{"formula": "hexagonal La₂O₃", "case": "Ge_La–Y_La complex, charge 0, spin 1/2, about Cs symmetry, nucleus: La with 7 O at 2.34 to 2.70 Å, 3.45 Å from the atom with the most spin, mean of 2 alike", "xc": "DFT-HSE06", "remark": "this charge is never the stable one; the isotropic part lacks core polarization", "isotropic ¹³⁹La hyperfine coupling a [MHz]": 16.3, "axial ¹³⁹La hyperfine coupling b (A∥ = a + 2b) [MHz]": 0.73}
{"formula": "gaseous Rh(CH3O)3", "xc": "PW6B95-D3(BJ)//ωB97X-D3(BJ)", "energy of the triplet relative to the singlet [kJ/mol]": 28.9}